formula & case & theory & remark & result \\
\hline
the aqueous cleavage of the Si-O bond of SiF3-OSiH3 (a cluster model of SiO2) by HF with H3O⁺ & 3 further explicit waters, etchant at 1 mol/L, its parts already together, associative path & ωB97M-V/C-PCM//B3LYP-D4 & this method missed its lab check & Gibbs energy barrier at 25 °C (largest rise from the reactants or any minimum reached first) 54.1 kJ/mol; log10 of the Eyring rate per bond in s⁻¹ (25 °C, 1 mol/L of preassociated etchant) 3.3 \\
clean TiN (100) facet & reaction [C5H4N]* + Ru(EtCp)2 → EtCp* + [C5H4N]Ru(EtCp)* (Ru(EtCp)2 = bis(ethylcyclopentadienyl)ruthenium) at a full inhibitor layer of pyridine (bound by pyridine → C5H4N* + ½ H2; 4.5 per nm²), less one molecule per cell,, A = 1.78 nm², P = 10 Pa & transition-state theory on optB88-vdW//r2SCAN+rVV10 & not checked against measurements; a structure isn't fully relaxed; from a constrained structure, not a true saddle; its electronic state is in doubt; with estimated vibrations & Arrhenius activation energy of the reaction from the adsorbed state (250 °C) 5.81 eV; log10 of the rate constant of the reaction from the adsorbed state in s⁻¹ (250 °C) -42.5 \\